Within RPBE//rev-vdW-DF2, MoOI₃ adsorbed on the Si-terminated (101̄1) surface of hexagonal MoSi₂ (remark: the same calculation in rev-vdW-DF2 missed its lab check; the surface itself rearranges) is found to have an adsorption energy ΔE_ads (exothermic negative) of -1.63 eV and a formation energy relative to Mo(s), HI(g), H₂O(g) and H₂(g) of -2.59 eV. Within LAK on r2SCAN geometries, an O atom (bonded to 1 In, 1 Ga and 1 Zn; 2.87 Å from the defect) at an O vacancy holding two H (charge +2; as one H on metal and a hydroxyl; the missing O was bonded to 1 In, 1 Ga and 2 Zn; nearest metals Ga at 1.8 Å, Zn at 2.1 Å, In at 2.5 Å, Zn at 2.9 Å and Zn at 3.5 Å) in amorphous In-Ga-Zn oxide (In:Ga:Zn = 4:2:3) (remark: such values missed their lab check; a learned potential made the glass) is found to have a ¹⁷O quadrupolar coupling constant C_Q of 5.28 MHz. Within hybrid DFT (HSE06), the O-site N dopant in a-In₂O₃ (In–O bond distances of 2.09, 2.14 and 2.17 Å at this oxygen site before the defect is introduced) (remark: a learned potential made the glass; not checked against measurements, and a related check on crystals missed; a single hole may be bound too weakly; one site in one model) is found to have an effective correlation energy U_eff of -0.21 eV. Within HSE06 ΔSCF, an O atom (bonded to 3 Al at 1.84 to 1.90 Å; 4.2 Å from the defect's centre; 5.3 Å into the amorphous Al2O3 from the interface at the N face (000-1) of GaN) at an O vacancy (charge +2; 4.8 Å into the amorphous Al2O3 from the interface at the Ga face (0001) of GaN) in a stack of Al2O3 on GaN(0001) (remark: atoms' shifts narrowly missed their lab check; one small model of the interface; the glass has partly ordered; includes a wider rearrangement of the stack) is found to have a XPS binding-energy shift of O 1s from the same atom's defect-free value of 1.11 eV. Within DFT (r2SCAN), an O vacancy with one H inside, in amorphous InGaO (cation ratio In:Ga = 2:1) (q = +1, d(H–Ga) = 1.83 Å, d(H–In) = 1.84 Å, d_min(H···O) = 2.66 Å) (remark: a learned potential made the glass; this method's wavenumbers just missed their lab check) is found to have a highest harmonic wavenumber of H of 1496 cm⁻¹ and a Bader charge of the hydrogen atom of -0.45 e. The reaction Si-H* + AlMe3 → Si-AlMe2* + CH4 (ligand exchange on a hydrogen-ended surface) on hydrogen-terminated Si(111) surface with one H atom bonded to each topmost Si (lateral cell size 1.15 nm²) was studied in HSE06-D3(BJ)//r2SCAN+rVV10 (remark: not checked against measurements), where its binding energy of the reactant to the surface (negative if bound) equals -0.56 eV, its reaction energy from separated reactants to separated products equals -0.86 eV, its E(adsorbed products before desorption) − E(separated reactants) equals -1.05 eV and its volatile by-product desorption energy equals 0.19 eV. Within CCSD(T)//ωB97X-D3(BJ), the BCl + F channel of gas-phase BFCl dissociation (remark: not checked against measurements) is found to have a bond dissociation energy at 0 K of 5.25 eV. Within transition-state theory on r2SCAN+rVV10, the reaction MoF6 → MoF5* + F* (opening one of the surface's Si-N bonds) on amorphous Si₃N₄ functionalized with fluorine at 4.3 atoms/nm² and NH at 4.3 groups/nm² (1.16 nm² supercell, gas pressure 10 Pa) (remark: this method missed its lab check on sticking probabilities; a higher saddle may lie on the way; its edge-sharing tetrahedra may be unusually reactive; no saddle was found; one patch of a glass that a learned potential made; the slab has a lower form) is found to have a log10 of the site-normalised forward rate (s⁻¹) at 250 °C, reverse step neglected of 4.2. SiH3(NMe2) adsorbed on amorphous InGaZnO4 with 6.9 OH per nm² (0.86 intact molecules per nm²) was studied in ωB97M-V//r2SCAN+rVV10 (remark: not checked against measurements; partly dissociated, with a bond stretched by over 18%; one small patch, and a learned potential made the glass; the surface is metastable, as it has a lower form), where its adsorbate binding energy E_b (more negative = stronger binding) equals -1.27 eV. Within ωB97X-D3(BJ), the prereaction complex for the insertion GeH₄(g) + GeH₂(g) → GeH₃GeH₃(g) (singlet spin state) is found to have a ΔS(298 K, 1 bar) relative to separated reactants of -113.4 J/(mol K) and a Hirshfeld group charge Q of the atoms originating from the first reactant of 0.13 e. B-substituted wurtzite AlN (4.17% cation-site substitution) ((0001) film, equibiaxial strain -2%, one SQS realization, cell contents Al₄₆B₂N₄₈) was studied in DFT (r2SCAN) (remark: the same calculation in r2SCAN+rVV10 missed its lab check), where its kt² equals 3.0 %. Within CCSD(T)//ωB97X-D3(BJ), gaseous YEtCl2 (name: dichloro(ethyl)yttrium) (remark: not checked against measurements) is found to have a vertical IP of 8.99 eV, an adiabatic ionization energy of 8.10 eV, an EA (vertical) of 0.70 eV, an AEA (anion rearranges) of 1.10 eV and a vertical photodetachment energy of the anion in its rearranged form of 1.42 eV. A Ga atom (bonded to 5 O; to 4 O without the defect; 3.25 Å from the defect) at an O vacancy holding one H (charge -1; as H on metal; the missing O was bonded to 2 In and 2 Zn; nearest metals In at 1.3 Å, In at 1.7 Å, In at 2.8 Å, Zn at 3.8 Å and Ga at 3.8 Å) in amorphous In-Ga-Zn oxide (In:Ga:Zn = 3:1:2) was studied in LAK on r2SCAN geometries (remark: such values missed their lab check; a learned potential made the glass; metals trap two of the electrons, and in HSE06 such forms are almost never as stable as charge +1), where its NQCC C_Q for Ga-71 equals -15.7 MHz. a near-interface Si dangling bond backed by three N, Si₃N₄ on the polar faces of GaN (5.1 Å into the amorphous Si3N4 from interface 2, the N face, (000-1), of GaN against Si3N4, total charge 0, reaction: Si• + H2 → Si-H + H) was studied in HISS (remark: one path at one site in one model; not checked against measurements), where its E_a,fwd equals 0.44 eV, its reverse barrier equals 0.20 eV and its energy of reaction (final minus initial state) equals 0.24 eV. lanthanum and tantalum co-doped tetragonal-phase ZrO₂ (P42/nmc), at 12.5% and 12.5% of cation sites, respectively (stress-free, Zr₂₄La₄Ta₄O₆₄ SQS supercell, one configuration) was studied in r2SCAN+rVV10, where its V per cation equals 34.95 Å3. the reaction NH* + O* → OH* + N* on Mo(110) was studied in harmonic transition-state theory on RPBE//rev-vdW-DF2, where its base-10 logarithm of the per-site forward rate constant in s⁻¹ at 200 °C and unit coverages equals -3.2, its base-10 logarithm of the per-site forward rate constant in s⁻¹ at 300 °C and unit coverages equals -0.4, its base-10 logarithm of the per-site forward rate constant in s⁻¹ at 400 °C and unit coverages equals 1.6 and its log10 of the reverse rate constant in s⁻¹ at 300 °C, per site at unit coverages equals 7.3. bare m-HfO₂(001) in a rearranged geometry after 1:2 exchange of oxygen for chlorine at 5.7 O sites/nm² (A = 1.05 nm² per surface cell) was studied in r2SCAN+rVV10 (remark: a rebuilt layer, which a real surface needn't reach), where its back-bond scission count per cell equals 7. Within harmonic transition-state theory on optB88-vdW//rev-vdW-DF2, the reaction Ru(C2H5)Cp(CO)2* → Ru(cyclo[CCHCHCHCH])(C2H5)(CO)2* + H* on Ru(0001) precovered with 10.1 O per nm² (lateral cell area: 1.59 nm²) (remark: the same calculation in rev-vdW-DF2 missed its lab check on clean surfaces' barriers; may be too fast, as any rise to the separated fragments isn't counted) is found to have a base-10 logarithm of the forward reaction rate constant in s⁻¹ at 200 °C of 4.8, a base-10 logarithm of the forward reaction rate constant in s⁻¹ at 300 °C of 6.6 and a base-10 logarithm of the forward reaction rate constant in s⁻¹ at 400 °C of 7.8. An O atom (neighbours In at 2.05 Å (which has 5 O), Ga at 2.07 Å (5 O), In at 2.24 Å (6 O), In at 2.31 Å (5 O)) in amorphous indium gallium zinc oxide with an atomic ratio of In:Ga:Zn = 2:1:1 (quenched sample no. 1, free of defects, convolved with a 1 eV broadening function, energies calibrated on the observed peak of ZnO) was studied in r2SCAN with a full core hole (remark: such values missed their lab check; a learned potential made the glass), where its O K-edge absorption onset at a cross section of 0.25 Mb equals 531.40 eV, its O K-edge absorption centroid position in the 528–548 eV window equals 538.51 eV, its X-ray absorption peak energy E_p (O K edge, 1st of 3 peaks) equals 533.8 eV, its energy of the 2nd of 3 maxima in the oxygen K-edge X-ray absorption spectrum equals 540.6 eV and its position of the 3rd of 3 oxygen K-edge X-ray absorption peaks equals 546.6 eV. Within ωB97X-D3(BJ), gaseous Zn(OMe)2⁻ (doublet, anion of: dimethoxozinc) is found to have a Hirshfeld atomic charge of Zn of 0.09 e, a lowest net charge (Hirshfeld) on an individual methoxido ligand of -0.55 e, a highest charge on one methoxido ligand from Hirshfeld population analysis of -0.54 e, a Hirshfeld spin density on Zn of 0.81, a lowest net spin population on one methoxy moiety from Hirshfeld partitioning of 0.07 and a highest single-ligand methoxide spin population (Hirshfeld analysis) of 0.13. Randomly distributed O interstitials in nickel silicide (NiSi₂) (Fm3̄m, cubic) (2.9 defects per 100 lattice sites) was studied in DFT (PBEsol), where its closest O···O contact equals 2.71 Å, its minimum O–Ni nearest-neighbor distance equals 1.88 Å, its minimum O–Si nearest-neighbor distance equals 1.68 Å, its closest Ni···Ni contact equals 3.41 Å, its minimum Ni–Si nearest-neighbor distance equals 2.15 Å and its closest Si···Si contact equals 2.41 Å. polar orthorhombic (Pca21) HfO₂ with Ca on 3.12% of the cation sites and compensating vacancies on 1.56% of the O sites (Hf₃₁CaO₆₃ SQS (one configuration), (111) film strained biaxially by +1%, collective polarization reversal, anions crossing the cation planes, Pbcm-mediated) was studied in r2SCAN+rVV10 (remark: this method missed its lab check; real films switch at far lower fields), where its intrinsic E_c from the steepest slope of the path (forward) equals 19.8 MV/cm and its ideal coercive field from the steepest point of the switching energy profile, backward equals 18.3 MV/cm. gaseous SiI(NMe2) (name: (dimethylamido)iodosilicon) was studied in ωB97M-V//ωB97X-D3(BJ), where its contribution of silicon 3p atomic orbitals to the molecular orbital holding the excess electron in the relaxed anion equals 89 %, its contribution of iodine 5p atomic orbitals to the molecular orbital holding the excess electron in the relaxed anion equals 7 % and its r.m.s. radius of the attached electron's orbital in the geometry-optimised anion equals 2.0 Å. Within r2SCAN+rVV10, the reaction MoCl5 → MoCl4* + Cl* at a full inhibitor layer of thiophene (bound by thiophene → C4H4S*; 2.7 per nm²) on W(110) (clean surface) (slab cell with a surface area of 1.48 nm²) (remark: not checked against measurements; from a constrained structure, not a true saddle; the adsorbed precursor is ionized, so this holds only at about one per cell) is found to have an energy barrier with respect to the adsorbed state of 0.73 eV.